Simulation summary

When Hf3TcRu2 (P4/mmm) is calculated with DFT-r2SCAN, the mean Bader basin volume (Hf) is 13.0 Å³, the mean Bader basin volume (Tc) is 20.7 Å³ and the mean Bader basin volume (Ru) is 21.0 Å³.